r2SCANh predicts that monoclinic NbBa2Na3N4 in C2/c has a formation energy of -0.73 eV/atom. r2SCAN+U predicts that Li2Fe3MoO8 in C2 has a formation energy of -1.86 eV/atom. r2SCAN+U gives triclinic Fe2CsO4 in P-1 a formation energy of -1.58 eV/atom. DFT (r2SCAN) predicts that tetragonal RhMg3 in P4/mmm has a formation energy of -0.31 eV/atom. r2SCAN+rVV10 gives triclinic TcHg3O6 in P-1 a formation energy of -0.91 eV/atom. DFT (r2SCAN) predicts that NiCuBeSi in P4/nmm has a formation energy of -0.27 eV/atom. r2SCAN+rVV10 predicts that rhombohedral NH4SiBr3 in R3c has a formation energy of -0.52 eV/atom. DFT (r2SCAN) predicts that orthorhombic NiFeU in Imma has a formation energy of -0.07 eV/atom. DFT (PBE) gives tetragonal RhTi2 in I4/mmm a formation energy of -0.62 eV/atom. DFT (r2SCAN) gives triclinic ScCs5O2I4 in P-1 a formation energy of -2.12 eV/atom. DFT (r2SCAN) predicts that trigonal TiAgRbF6 in P312 has a formation energy of -3.04 eV/atom. DFT (r2SCAN) gives orthorhombic Nb5Na3O10 in Amm2 a formation energy of -2.56 eV/atom. DFT (r2SCAN) gives rhombohedral AlBa2Si3 in R32 a formation energy of -0.40 eV/atom. DFT (r2SCAN) predicts that CsKMn3S4 in C2/m has a formation energy of -1.31 eV/atom. r2SCAN+U predicts that rhombohedral TiAlAc2O6 in R-3 has a formation energy of -3.62 eV/atom. r2SCAN+rVV10 gives orthorhombic BiRbO3 in Cmcm a formation energy of -1.30 eV/atom. r2SCAN0 predicts that cubic TlNaRb2F6 in Fm-3m has a formation energy of -2.71 eV/atom. r2SCAN+D4 predicts that alpha-MoCl3 has a formation energy of -1.25 eV/atom. When MoCl3 (C2/m) is measured, the formation enthalpy is -403.3 kJ/mol (α, 298.15 K). DFT (r2SCAN) predicts that monoclinic VTi2Li3O6 in C2/m has a formation energy of -2.77 eV/atom. r2SCAN+U predicts that orthorhombic CrSb3O6 in Ima2 has a formation energy of -1.61 eV/atom. DFT (r2SCAN) gives cubic KSi in P-43n a formation energy of -0.14 eV/atom. r2SCAN+rVV10 gives monoclinic MnCoPN3 in Cc a formation energy of -0.52 eV/atom. r2SCAN+rVV10 predicts that Rb2O in Pnma has a formation energy of -1.12 eV/atom. As measured, Rb2O (Fm-3m) has a formation enthalpy of -78.9 kcal/mol (marked doubtful in source). DFT (r2SCAN) predicts that monoclinic LiBC3 in Cm has a formation energy of -0.19 eV/atom. r2SCAN+D4 predicts that triclinic PCl4 in P1 has a formation energy of -0.78 eV/atom. DFT (r2SCAN) gives rhombohedral NbAgO3 in R3 (spin-paired calculation) a formation energy of -2.08 eV/atom. r2SCAN+rVV10 predicts that Sr2MgWO6 in I4/m has a formation energy of -3.08 eV/atom. DFT (r2SCAN) gives trigonal FeMgLi2H6 in P-3m1 a formation energy of -0.31 eV/atom. r2SCAN+rVV10 predicts that monoclinic FeAlO4H2 in Pm has a formation energy of -1.98 eV/atom. DFT (r2SCAN) predicts that tetragonal Rb2SbCl6 in P4/mmm has a formation energy of -1.58 eV/atom. DFT (PBE) predicts that orthorhombic HgMn in Pnma has a formation energy of 0.35 eV/atom. Measurements on HgMn (Pm-3m) find a formation enthalpy of -1 kcal/mol. r2SCAN+U gives orthorhombic Fe4Na5O9 in Imm2 a formation energy of -1.63 eV/atom.